{"formula": "aluminum nitride (AlN)", "case": "Mo dopant on an Al site (Mo(Al)), charge +3, no free-carrier scattering, 1e20 defects/cm³, averaged over directions", "xc": "HSE06 (partly with r2SCAN force constants) + T-matrix and Boltzmann transport", "remark": "the same calculation in r2SCAN missed its lab check on dopants that give free carriers; the defect's scattering is probably a little low; from a small supercell, whose images affect the defect strongly", "relative reduction in κph (300 K) [%]": 65, "extra thermal resistivity at T = 300 K [m K/kW]": 5.4}
{"formula": "3C-silicon carbide", "case": "Zn dopant on a C site (Zn(C)), charge +4, Zn relaxed off the site, like an interstitial beside a vacancy, no free-carrier scattering, 1e20 defects/cm³", "xc": "PBEsol (partly with r2SCAN force constants) + T-matrix and Boltzmann transport", "remark": "the same calculation in r2SCAN missed its lab check on dopants that give free carriers; the defect's scattering is probably a little low; may not be converged in the phonon mesh; from a small supercell, whose images affect the defect strongly", "relative reduction in κph (300 K) [%]": 68, "extra thermal resistivity at T = 300 K [m K/kW]": 4.5}